Simulation summary

ScMnSi (P4/nmm) by MACE-MPA-0 (machine-learned potential) => shear modulus (Hill average) 59.23 GPa, Young's modulus (Hill average) 148.3 GPa, elastic constant C11 143.9 GPa, elastic constant C12 86.03 GPa, elastic constant C13 66.67 GPa, elastic constant C33 169.4 GPa
(101̄0)-oriented trigonal Hf₂VN₃ surface (P3̄m1), film thickness 8.1 Å by DFT-PBEsol (remark: doubtful) => calculated band gap 0.00 eV